Task: estimate the r2SCAN+rVV10 result for BaCa2Te3 in P-3m1, no. 164.
Answer: V/N 35.5 Å³/atom

Q: What does r²SCAN give for Mn3O10Se3 in C2/m, no. 12 (remark: the magnetic order is undecided)?
A: The magnetization M is 0.20 μ_B/atom.

Task: estimate the r²SCAN result for the B2Co5Si(001) surface in I4/mcm, no. 140.
Answer: work function Φ 4.81 eV

Task: estimate the r²SCAN result for the O6Ta2Zn(310) surface in Pbcn, no. 60.
Answer: surface formation energy 1.09 J/m^2

Task: estimate the r²SCAN result for the GeO4PdRb2(10-1) surface in P-1, no. 2.
Answer: surface formation energy 0.70 J/m^2

Task: estimate the r2SCAN+rVV10 result for Ag7In7MnSe4Te12Zn in P1, no. 1.
Answer: crystallographic density Dx 5.83 g/cm^3, energy relative to competing phases 31 meV atom⁻¹ and cohesive energy 3.10 eV per atom

Task: estimate the r²SCAN result for a neutral vacancy on the oxygen sublattice (V_O) in BaGdO2 in R-3m, no. 166.
Answer: vacancy-induced change in total magnetic moment 0.23 Bohr magnetons

Q: What does r²SCAN give for Ba3MnO9Ta2 in P-3m1, no. 164?
A: The V/N is 14.0 Å³/atom.